Calculated properties

r2SCAN+U run on Mg4MnO5 in C2/m, (201) surface, ending in half a plane of O over Mg and O finished: local magnetic moment of the topmost Mn atoms = 4.17 Bohr magnetons
r2SCAN+U run on titanium vanadium oxide TiVO4 in C2/m, (110) surface, O termination above O and V finished: tensile surface stress τ averaged over in-plane directions = 2.2 N/m
HSE06 run on tetragonal SnO, F_{O}-In_{Sn} finished: binding energy Eb (F_{O}^{+1} + In_{Sn}^{-1} -> (F_{O}–In_{Sn})^{0}, energy released on pairing) = 0.37 eV
r2SCAN run on lanthanum titanium oxide La2Ti3O9 in C2/m, (31-1) surface, Ti3O6 termination above La2O3 and, on the other side, La2O3 termination above Ti3O6 finished: γ_avg = 1.08 J m⁻², filled surface-state position with respect to the VB maximum = 0.63 eV, average tensile surface stress (τ11 + τ22)/2 = 1.3 N/m
r2SCAN run on calcium tin germanide Ca2SnGe2 in P4/mbm, (110) surface, Ca termination above 2 Sn finished: workfunction = 2.7 eV
r2SCAN+U run on MnGeO4 in Cmmm, (010) surface, ending in O over MnGeO2 finished: specific surface energy = 1.1 J m⁻²
r2SCAN run on MgSi0.375Ge0.625As2 in I-42d, statistically disordered mixed crystal finished: cell volume per atom = 24 A^3/atom
r2SCAN run on strontium zinc germanide Sr3Zn4Ge4 in Immm, (010) surface, Sr3Zn4Ge4 termination above Sr3Zn4Ge4 finished: specific surface energy = 0.9 J m⁻²